* trigonal Hf₂Zr₄CS₅ (P3m1): SevenNet-0 (machine-learned potential) (remark: doubtful: it relaxed to a cell whose proportions differ from the given one's by over 8%) single-crystal elastic constant C44 43.40 GPa, Poisson's ratio (Hill) 0.344, vL (polycrystal) 5.205 km s⁻¹, transverse wave speed cT in a polycrystalline solid 2.541 km s⁻¹, θD from elastic constants 330.9 K
* monoclinic CrSeO₃F (P2₁/c): PBE+U calculated band gap on the k-point mesh, which may exceed the true gap (0 if below 0.1 eV) 2.54 eV